Hf2Rh2Al (space group Immm) / r2SCAN meta-GGA / wavelength at the reflectance minimum: 490 nm / dip reflectivity R_dip: 39 %
PaHBr2 (space group R3m, rhombohedral) / r2SCAN+rVV10 / wavelength at the reflectance minimum: 560 nm / dip reflectivity R_dip: 7 %
Y3Te2S (space group I4/mmm, tetragonal) / r2SCAN+rVV10 / wavelength at the reflectance minimum: 440 nm / dip reflectivity R_dip: 18 %
Al3Zn6Ag (space group P-3m1, trigonal) / r2SCAN meta-GGA / wavelength at the reflectance minimum: 530 nm / dip reflectivity R_dip: 82 %
Ga2Pt2LaCa (space group P-3m1, trigonal) / r2SCAN meta-GGA / wavelength at the reflectance minimum: 420 nm / dip reflectivity R_dip: 35 %
InPd4Sb12 (space group Im-3, cubic) / r2SCAN+rVV10 / wavelength at the reflectance minimum: 540 nm / dip reflectivity R_dip: 56 %
Sc2NH2 (space group P-3m1) / r2SCAN meta-GGA / wavelength at the reflectance minimum: 500 nm / dip reflectivity R_dip: 26 %
AuSrGe (space group Pmmm, orthorhombic) / r2SCAN meta-GGA / wavelength at the reflectance minimum: 420 nm / dip reflectivity R_dip: 32 %
RhInSr2O6 (space group Fm-3m, cubic) / r2SCAN meta-GGA / wavelength at the reflectance minimum: 580 nm / dip reflectivity R_dip: 13 %
Sn4PdP2 (space group P2/m, monoclinic) / r2SCAN+rVV10 / wavelength at the reflectance minimum: 460 nm / dip reflectivity R_dip: 43 %
Al3GaPd4Y2 (space group P-4m2, tetragonal) / r2SCAN meta-GGA / wavelength at the reflectance minimum: 400 nm / dip reflectivity R_dip: 29 %
PtPdSr2 (space group P21/m, monoclinic) / r2SCAN meta-GGA / wavelength at the reflectance minimum: 530 nm / dip reflectivity R_dip: 40 %
SrBaGe3 (space group Cmcm, orthorhombic) / r2SCAN meta-GGA / wavelength at the reflectance minimum: 520 nm / dip reflectivity R_dip: 37 %
CuCaGe (space group P-6m2, hexagonal) / r2SCAN meta-GGA / wavelength at the reflectance minimum: 560 nm / dip reflectivity R_dip: 39 %
Sn2Cu2ScLa (space group P-3m1, trigonal) / r2SCAN meta-GGA / wavelength at the reflectance minimum: 420 nm / dip reflectivity R_dip: 39 %
TaMo2Se6 (space group C2/m) / r2SCAN+rVV10 / wavelength at the reflectance minimum: 580 nm / dip reflectivity R_dip: 34 %